Simulation summary

| Formula | Symmetry | Case | Method | Remark | Result |
|---|---|---|---|---|---|
| ordered Hf0.25Zr0.5Ti0.25Se2 | P3m1 | Sc_Zr (site 1 of 2), 1 in 8 | optB88-vdW | - | calculated energy gap between occupied and unoccupied states 0.000 eV |
| Li3NbO4 | I-43m | Sr substituting for Nb, 1 in 4 | evGW0@r2SCAN | - | calculated energy gap between occupied and unoccupied states 3.234 eV |
| 8H-SiC | P63mc | Zn substituting for Si (site 4 of 4), 12.5% Zn | GAM | - | calculated energy gap between occupied and unoccupied states 0.000 eV |
| MgCuP | P4/nmm | Si_P, 25% Si | TPSS | - | calculated energy gap between occupied and unoccupied states 0.000 eV |
| YbMgSn | P31m | neutral Yb_Mg, 27-atom cell | MS-PBEl | 4f levels left out | calculated energy gap between occupied and unoccupied states 0.000 eV |
| Sn3Ge8Si | Cm | neutral Sn interstitial, 36-atom cell | LDA | - | calculated energy gap between occupied and unoccupied states 0.000 eV |
| Hf4SnSe10 | C2/m | neutral Sn interstitial, 30-atom cell | MS0 | - | calculated energy gap between occupied and unoccupied states 0.000 eV |
| ZrGe2N4 | Cc | Sc substituting for Zr, 1 in 4 | GAM | - | calculated energy gap between occupied and unoccupied states 0.192 eV |
| Ag3CuF8 | R-3m | neutral Cu_Ag, 24-atom cell | PBE0 | - | calculated energy gap between occupied and unoccupied states 0.000 eV; net μ_spin per cell 0.000 μ_B; largest on-site spin moment 1.176 μ_B |
| KNbO3 | P4mm | Ru substituting for Nb, 1 in 8 | optB88-vdW | - | calculated energy gap between occupied and unoccupied states 0.423 eV |
| Ge2N2O | Cm | Li_Ge, 1 in 12 | HISS | - | calculated energy gap between occupied and unoccupied states 2.848 eV; net μ_spin per cell 3 μ_B; largest on-site spin moment 0.713 μ_B |
| K2PbCr2O8 | R-3m | neutral V_O (site 2 of 2), 26-atom cell | HSE06 | - | calculated energy gap between occupied and unoccupied states 1.261 eV; net μ_spin per cell 2 μ_B; largest on-site spin moment 1.490 μ_B |
| Ca2NiTe4O10Cl2 | P-1 | neutral Cl vacancy, 38-atom cell | PBEsol | - | calculated energy gap between occupied and unoccupied states 0.099 eV |
| ordered Sb2S0.5Se0.5Te2 | - | neutral V_Te (site 1 of 4) in a sheet, 20-atom cell | PBEsol | - | calculated energy gap between occupied and unoccupied states 0.144 eV |
| Sr2CuZn2Sb3 | P63/mmc | Mg_Cu, 1 in 6 | optPBE-vdW | - | calculated energy gap between occupied and unoccupied states 0.000 eV |
| Cr2PdTe6 | - | neutral Te vacancy in a sheet, 36-atom cell | HSE06 | doubtful: the moment doesn't fit the electron count, so bands are partly filled on this k-mesh | calculated energy gap between occupied and unoccupied states 0.000 eV; net μ_spin per cell 22.11 μ_B; largest on-site spin moment 3.404 μ_B |
| TaFe2Al | P4/mmm | neutral V_Ta, 32-atom cell | HSE06 | - | calculated energy gap between occupied and unoccupied states 0.000 eV |
| ordered Cd0.5Zn0.5In2O4 | R3m | neutral V_In (6-fold site), 28-atom cell | HSE06 | - | calculated energy gap between occupied and unoccupied states 0.298 eV; net μ_spin per cell 3 μ_B; largest on-site spin moment 0.833 μ_B |
| chalcopyrite CdGeAs2 | I-42d | Sn_Cd, 1 in 8 | HSE06 | - | calculated energy gap between occupied and unoccupied states 0.000 eV |
| ZnFePO5 | P-1 | neutral V_O (site 4 of 5), 32-atom cell | vdW-DF-cx | - | calculated energy gap between occupied and unoccupied states 0.021 eV |
| Sc2Te3 | Immm | neutral F_i, 45-atom cell | GAM | - | calculated energy gap between occupied and unoccupied states 0.000 eV |
| ordered InAs0.2Sb0.8 | Cm | neutral In_Sb (site 2 of 4), 30-atom cell | HSE06 | - | calculated energy gap between occupied and unoccupied states 0.000 eV |
| ordered PbS0.5Se0.375Te0.125 | P-1 | neutral V_S (site 2 of 2), 32-atom cell | PBEsol | - | calculated energy gap between occupied and unoccupied states 0.041 eV |
| CuSnSb | F-43m | - | HSE06 | - | calculated energy gap between occupied and unoccupied states 0.088 eV |
| alpha-quartz GeO2 | P3121 | Cd substituting for Ge, 16.7% Cd | CAM-B3LYP | - | calculated energy gap between occupied and unoccupied states 4.778 eV; net μ_spin per cell 2 μ_B; largest on-site spin moment 0.562 μ_B |
| Hg7Se2Te5 | Cm | - | WC | - | calculated energy gap between occupied and unoccupied states 0.000 eV |
| MgHfIr2 | P4/mmm | Zn substituting for Mg, 1 in 8 | HSE06 | - | calculated energy gap between occupied and unoccupied states 0.000 eV |
| ordered In0.5Ga0.5As0.375Sb0.625 | Pmm2 | neutral As_i, 32-atom cell | MS0 | - | calculated energy gap between occupied and unoccupied states 0.000 eV |
| beta-V2O5 | P21/m | Pb_V (4-fold site), 1 in 8 | rVV10 | - | calculated energy gap between occupied and unoccupied states 0.605 eV |
| In6AlP6Sb | R3m | neutral V_P (site 3 of 6), 42-atom cell | r2SCAN+rVV10 | - | calculated energy gap between occupied and unoccupied states 0.000 eV |
| HgZn2S3 | Cm | Sb_S (next to 2 Hg and 2 Zn), 1 in 15 | HSE06 | - | calculated energy gap between occupied and unoccupied states 0.694 eV; net μ_spin per cell 0.999 μ_B; largest on-site spin moment 0.345 μ_B |
| Cs2NaAuF6 | I4/mmm | - | DD-RSH-CAM | - | calculated energy gap between occupied and unoccupied states 6.391 eV |